Calculated properties

ordered Al<sub>0.25</sub>In<sub>0.75</sub>Sb [P-43m]
functional: LDA
excess enthalpy over a mechanical mixture of F-43m AlSb and F-43m InSb: 5.681 meV atom⁻¹